First-principles data

WNi₆Sn (P2₁/m) was studied in DFT (r2SCAN), where its shear modulus μ equals 80 GPa and its modulus of elasticity equals 214 GPa.
Y₄N₂Te₃ (Pnnm) was studied in r2SCANh, where its computed E_g equals 1.00 eV.
Within r2SCAN+rVV10, MgIn₂SnN₄ (Pmn2₁) is found to have a magnetic moment of 0.00 μB/atom.
Pd3Cu4 (R-3m) was studied in DFT (r2SCAN), where its cell volume per atom equals 13.0 Å³/atom.
The (021) surface of MgS (Cm) was studied in DFT (r2SCAN), where its E_surf equals 0.57 J/m².
Cd₈GaP₁₅ (P1) was studied in r2SCANh, where its E_f equals -0.16 eV per atom.
Within DFT (r2SCAN), LiBa₂Sn (Pnma) is found to have a cell volume per atom of 37.5 Å³/atom.
Within an estimate of Ce³⁺'s light (r2SCAN+U ΔSCF and a learned potential's force constants, scaled to measurement), SrCaBN₂Cl (Pnma) is found to have an est. Ce(III) 5d-to-4f transition energy in emission of 2.33 eV.
a (5 1 0)-oriented CuMg₄O₅ surface (Pnnm) was studied in r2SCAN+U, where its E_surf equals 0.99 J/m².
Within r2SCAN+rVV10, Cu₁₆Cd₈Sn₇MoTe₂₄Se₈ (Cm) is found to have a computed E_g of 0.24 eV.
The (010) surface of RaPbS2 (P21/c) was studied in DFT (r2SCAN), where its ionisation energy equals 4.22 eV.
Within DFT (r2SCAN), RbZn2GaS4 (C2/c) is found to have a density of 3.72 g/cm^3, a decomposition energy (negative if stable) of 0 meV atom⁻¹ and a cohesive energy per atom of 3.41 eV per atom.
a (1 0 0)-oriented Ba₄Bi₂Te surface (I4̄2d) was studied in r2SCAN+rVV10 (remark: may be polar), where its E_surf equals 0.70 J/m².
Sc3Pt (P63/mmc) was studied in DFT (r2SCAN), where its magnetic moment equals 0.00 μB/atom.
Within DFT (r2SCAN), Ta₆Au₇C₄ (R3̄m) is found to have a shear modulus μ of 74 GPa and a modulus of elasticity of 197 GPa.
a (1 1 2)-oriented LiMg₆InTe₈ surface (Imm2) was studied in r2SCAN+rVV10, where its E_surf equals 0.48 J/m².
a (2 0 1)-oriented PtBe surface (P4/mmm) was studied in DFT (r2SCAN), where its E_surf equals 1.88 J/m².
Within DFT (r2SCAN), TaFeSn (F-43m) is found to have a cell volume per atom of 18.1 Å³/atom.
Within DFT (r2SCAN), the (1 0 0) facet of erlichmanite (osmium disulfide) is found to have an ionisation energy of 5.07 eV.
Li4BaZn (Pmma) (no spin) was studied in DFT (r2SCAN), where its density equals 2.47 g/cm^3, its cohesive energy per atom equals 1.67 eV per atom and its total density of states (TDOS) at E_F equals 0.681 per eV per atom.
InGa₃O₃N₂ (P6₃/mmc) was studied in hybrid DFT (HSE06), where its computed E_g equals 2.63 eV.
Mg₂Ti₃Se₈ (P2₁3) was studied in r2SCAN+rVV10, where its bulk elastic modulus equals 51 GPa.
a (1 0 0)-oriented α-bismuth(III) arsenate surface was studied in DFT (r2SCAN), where its E_surf equals 0.46 J/m².
Within DFT (r2SCAN), a (0001)-oriented Na₃Ti₃Mo₄Si₄N₁₆ surface (P3m1) is found to have an E_surf of 0.04 J/m².
CuTe₂ (copper ditelluride) (R3̄m) was studied in r2SCAN+D4, where its magnetic moment equals 0.00 μB/atom.
Ti₈TaW₁₁N₂₀ (P4mm) was studied in DFT (r2SCAN), where its magnetic moment equals 0.00 μB/atom.
Y₂Pt₅Ga₄ (P3̄m1) was studied in MS2, where its cell volume per atom equals 18.2 Å³/atom.
Ti15TeO32 (Cm) was studied in DFT (r2SCAN), where its cell volume per atom equals 10.6 Å³/atom.
Within DFT (r2SCAN), Rb₄SiO₄ (rubidium orthosilicate) (I4̄) (NM calculation) is found to have an E_f of -2.09 eV per atom.
Within hybrid DFT (HSE06), Sn2Ta2O7 (C2/c) is found to have a computed E_g of 2.29 eV.
Within DFT (r2SCAN), Sc7Hg2B12 (P-3m1) is found to have a density of 5.72 g/cm^3, a decomposition energy (negative if stable) of 22 meV atom⁻¹, a cohesive energy per atom of 5.73 eV per atom and a total density of states (TDOS) at E_F of 0.38 per eV per atom.
Within DFT (r2SCAN), Ag₂Pt₂O₇ (Fd3̄m) is found to have an E_f of -0.41 eV per atom.